Computed values

With DFT-r2SCAN, we obtain for VNi9Al2 in P4/mmm, No. 123 a mean Bader basin volume (V) of 8.9 Å³, a mean Bader basin volume (Ni) of 12.4 Å³ and a mean Bader basin volume (Al) of 5.1 Å³.
Calculations on LaInS3 in P21/m, No. 11 with DFT-r2SCAN yield a mean Bader charge (La) of 1.93 e, a mean Bader charge (In) of 1.44 e and a mean Bader charge (S) of -1.13 e.
Calculations on La4Mg5Ge6 in Cmc21, No. 36 with DFT-r2SCAN yield a calculated band gap of 0.00 eV.
Calculations on DyAgZrS4 in Imma, No. 74 with r2SCAN shifted to the HSE06 gap (remark: 4f levels left out) yield a calculated onset above band gap of 0.26 eV, an onset of direct absorption at 10 per μm of 2.95 eV, a direct absorption at 589 nm of 3.4 per μm and an efficiency of an ideal solar cell 0.5 μm thick by direct absorption of 23.8 %.
With DFT-r2SCAN, we obtain for ZnP in Pbca, No. 61 a field gradient Vzz (Zn) of -5.63 ×10²¹ V/m², a field gradient's asymmetry (Zn) of 0.65, a quadrupole coupling size (Zn) of 16.6 MHz, a highest NQR line (Zn) of 4.66 MHz, a field gradient Vzz (P) of 6.26 ×10²¹ V/m² and a field gradient's asymmetry (P) of 0.28.
With DFT-r2SCAN, we obtain for ScTa4Ru5 in P4/mmm, No. 123 a nearest neighbours (Ta–Ru) of 2.69 Å and a nearest neighbours (Sc–Ru) of 2.80 Å.
Calculations on Ba8MgIn2 in C2/m with DFT-r2SCAN yield a site moments (Mg) of -0.15 μB and a site moments (In) of -0.05 μB.
With r2SCAN+rVV10, we obtain for La4CTe2S in P2/m, No. 10 an interband ε2 (3 eV) of 5.1 and an interband ε2 (5 eV) of 8.2.